Task: estimate the HSE06@PBE result for Sn3N4 in I-43d.
Answer: computed energy band gap 0.64 eV
When Sn3N4 (γ, spinel, Fd-3m) is measured, the band gap is 1.55 eV.